Computed values

We ran PBEsol ΔSCF on r²SCAN+rVV10 geometries on a surface O atom (bonded to 2 Ta, and to Ta of the adsorbate; 1.9 Å below the adsorbate-free surface's top heavy atom) beside the adsorbed product of the step O-H* + O-Ta(NMe2)4* → (O)2Ta(NMe2)3* + HNMe2 (earlier: Ta(NMe2)5 binds at O-H and loses NMe2 as HNMe2) on Ta2O5 (amorphous, 4.7 surface OH per nm²) (surface coverage 0.79 nm⁻²) (remark: its lab check passed, but had no case like this; one small patch, and a learned potential made the glass; the surface is metastable, as it has a lower form; the product may have lower forms) and found that its O 1s BE (vs. E_vac of the adsorbate-free surface, one-point calibration to experiment) is 535.73 eV and its O 1s relative binding energy (substrate line set to zero) is 0.39 eV.